cubic V2WMn (space group F-43m) by r²SCAN => magnetisation 0.15 T, spin polarisation at Fermi level -50 %
cubic Li6NiH8 (space group Fm-3m) by HSE => calculated band gap 1.7 eV
ScMgRhCu (space group F-43m) by r²SCAN => plasma frequency 5.78 eV, rms Fermi velocity 5.44 ×10⁵ m/s, resistivity times mean free path 8.94 ×10⁻¹⁶ Ω m²
tetragonal Y4AgIn3 (space group P4/mmm) by r²SCAN => nearest neighbours (Y–Ag) 3.13 Å, nearest neighbours (Y–In) 3.25 Å